{"compound": "GaIn₂Al₃Te₃Se₃", "system": "2D slab", "method": "DFT-PBEsol", "mixing energy relative to isostructural In₅GaTe₃Se₃ and Al₅GaTe₃Se₃ sheets [meV atom⁻¹]": -12.63}